Compound; Space group; Case; Functional; Result
ScFeIrRh; F-43m; (110) surface, 8.7 Å film; r2SCAN meta-GGA; net magnetization 1.03 μ_B/atom
epsilon-Ag3Sn; -; (100) surface, 9.6 Å film; WC; average DOS within approximately ±0.2 eV of the Fermi level 0.271 states/eV per atom